DFT results

Task: estimate the DFT (r2SCAN) result for trigonal Ba2LaSnTe2 (P-3m1).
Answer: density ρ 5.33 g cm⁻³, energy relative to competing phases 269 meV per atom, cohesive energy 4.09 eV/atom and DOS at EF 0.50 per eV per atom

Task: estimate the r2SCAN+rVV10 result for triclinic Pt3P4 (P-1).
Answer: density ρ 10.65 g cm⁻³, energy relative to competing phases 68 meV per atom, cohesive energy 5.29 eV/atom and DOS at EF 0.17 per eV per atom

Task: estimate the DFT (r2SCAN) result for trigonal Sn5Ge4 (P-3m1).
Answer: density ρ 5.52 g cm⁻³, energy relative to competing phases 37 meV per atom, cohesive energy 3.50 eV/atom and DOS at EF 0.02 per eV per atom

Task: estimate the r2SCAN+rVV10 result for orthorhombic LaAlSiS5 (Pbca).
Answer: density ρ 3.30 g cm⁻³, energy relative to competing phases 4 meV per atom and cohesive energy 5.02 eV/atom

Q: What does DFT (r2SCAN) give for tetragonal Cs2TlInO4 (I-4)?
A: The density ρ is 6.28 g cm⁻³ and the cohesive energy is 3.52 eV/atom.

Task: estimate the DFT (r2SCAN) result for monoclinic CaPt3P2F2 (C2/m).
Answer: density ρ 9.41 g cm⁻³, energy relative to competing phases 138 meV per atom, cohesive energy 5.25 eV/atom and DOS at EF 0.25 per eV per atom

Task: estimate the DFT (r2SCAN) result for cubic WGa (Fd-3m).
Answer: density ρ 13.82 g cm⁻³, energy relative to competing phases 420 meV per atom, cohesive energy 5.04 eV/atom and DOS at EF 0.41 per eV per atom

Task: estimate the r2SCAN+rVV10 result for tetragonal KTl8SbTe6 (I4/m).
Answer: density ρ 8.12 g cm⁻³, energy relative to competing phases -1 meV per atom and cohesive energy 2.77 eV/atom

Task: estimate the r2SCAN+rVV10 result for SrPb3OSe3 (P4/mmm).
Answer: density ρ 7.43 g cm⁻³, energy relative to competing phases 256 meV per atom, cohesive energy 3.78 eV/atom and DOS at EF 0.00 per eV per atom

Task: estimate the DFT (r2SCAN) result for orthorhombic TiMoMnRu3Ga2 (Cmme).
Answer: density ρ 9.52 g cm⁻³, energy relative to competing phases 59 meV per atom, cohesive energy 5.18 eV/atom and DOS at EF 0.45 per eV per atom

Q: What does DFT (r2SCAN) give for Ca4Ni10H13 (P4/nmm)?
A: The density ρ is 5.08 g cm⁻³, the energy relative to competing phases is 34 meV per atom and the cohesive energy is 3.51 eV/atom.

Task: estimate the r2SCAN+rVV10 result for cubic vanadium diselenide (Pa-3).
Answer: density ρ 5.77 g cm⁻³ and energy relative to competing phases 31 meV per atom

Task: estimate the DFT (r2SCAN) result for monoclinic Y2HfSi (C2/m).
Answer: density ρ 6.37 g cm⁻³, energy relative to competing phases 80 meV per atom, cohesive energy 5.30 eV/atom and DOS at EF 0.68 per eV per atom

Q: What does r2SCAN+rVV10 give for 2H-tungsten telluride?
A: The density ρ is 9.46 g cm⁻³, the energy relative to competing phases is 30 meV per atom and the cohesive energy is 4.55 eV/atom.
Measurements on WTe2 (orthorhombic, Pmn21) find a density of 9.51 g/cm³.

Task: estimate the r2SCAN+rVV10 result for monoclinic CuCo(SCN)4 (P2/m).
Answer: density ρ 2.69 g cm⁻³, energy relative to competing phases 358 meV per atom and cohesive energy 4.91 eV/atom

Task: estimate the DFT (r2SCAN) result for Sn3Ge (Pmma).
Answer: density ρ 5.55 g cm⁻³, energy relative to competing phases 41 meV per atom, cohesive energy 3.37 eV/atom and DOS at EF 0.04 per eV per atom

Q: What does DFT (r2SCAN) give for hexagonal Fe3Ir4B (P6_3/mmc)?
A: The density ρ is 15.48 g cm⁻³, the cohesive energy is 6.23 eV/atom and the DOS at EF is 0.648 per eV per atom.

Task: estimate the r2SCAN+U result for monoclinic gallium ferrite (Cm).
Answer: density ρ 5.32 g cm⁻³ and energy relative to competing phases 35 meV per atom
In experiments on FeGaO3 (phase not stated), the density is 5.53 g/cm³ (Ga(2-x)Fe(x)O3 with x about 1, orthorhombic).

Q: What does r2SCAN+rVV10 give for orthorhombic KCu2F6 (Ima2)?
A: The density ρ is 3.64 g cm⁻³, the energy relative to competing phases is 17 meV per atom, the cohesive energy is 3.72 eV/atom and the DOS at EF is 0.13 per eV per atom.

Task: estimate the DFT-PBEsol result for cubic TiTaCo6 (Fm-3m).
Answer: density ρ 10.71 g cm⁻³, energy relative to competing phases 3 meV per atom and DOS at EF 1.07 per eV per atom

Task: estimate the DFT (r2SCAN) result for monoclinic Na3TbHfO5 (P2/c).
Answer: density ρ 6.29 g cm⁻³ and energy relative to competing phases 15 meV per atom

Task: estimate the DFT (r2SCAN) result for tetragonal La8Ir5Cu (I-4).
Answer: density ρ 9.64 g cm⁻³, energy relative to competing phases 9 meV per atom, cohesive energy 5.75 eV/atom and DOS at EF 0.23 per eV per atom

Task: estimate the DFT (r2SCAN) result for rhombohedral MgVN2 (R-3m) (spin-paired calculation).
Answer: density ρ 4.68 g cm⁻³ and DOS at EF 0.65 per eV per atom

Task: estimate the DFT (r2SCAN) result for triclinic KCo3Ru4O12 (P-1).
Answer: density ρ 5.77 g cm⁻³, energy relative to competing phases 148 meV per atom, cohesive energy 4.86 eV/atom and DOS at EF 0.23 per eV per atom